Simulation summary

formula; space group; case; method; remark; result
KMgAs; P4/nmm; -; GGA-PBEsol; doubtful; "average high-frequency dielectric constant 6.912; mean long-wavelength refractive index 2.629"
CdHgAsI; R3m; (11-20) face, 4.6 Å film; GGA-PBE; -; E_vac − E_VBM 5.53 eV
Sb2S3; C2/m; sheet, 2 layers; PBE+D3(BJ); -; CBM depth below vacuum 4.80 eV
Na3OCl; Pm-3m; substitutional Se impurity at the Cl site (Se(Cl)), 1 in 8; GGA-PBEsol; -; "total spin magnetic moment of the cell 0.999 μ_B; highest spin moment of any atom 0.152 μ_B"
NaYS2; R-3m; (11-20) surface, 6.0 Å film; GGA-PBE; -; CBM depth below vacuum 2.86 eV
VSSe; P63mc; sheet, 4 layers; LDA; -; "density of electronic states g(E) within roughly 0.2 eV on either side of the Fermi level 0.777 states/eV per atom; spin polarisation of the electronic states near the Fermi level -12.63 %; highest spin moment of any atom 0.598 μ_B"
VSnS4; C2/m; -; PBE+D3(BJ); -; "density of electronic states g(E) within roughly 0.2 eV on either side of the Fermi level 0.437 states/eV per atom; spin polarisation of the electronic states near the Fermi level 58.82 %; highest spin moment of any atom 0.781 μ_B"
YSc2Al3N6; P2/m; -; r²SCAN; doubtful: the cell and its end members may not have kept one structure; energy of mixing ΔE_mix (reference states: YSc5N6 and YAl5N6, both in space group P2/m) 164.7 meV atom⁻¹